First-principles data

RhPt$_2$Zn (Cmmm, #65), -1.5% biaxial strain in the (001) plane; PBEsol (remark: without LO-TO splitting); maximum zone-center phonon frequency (no LO-TO splitting): 246 cm^-1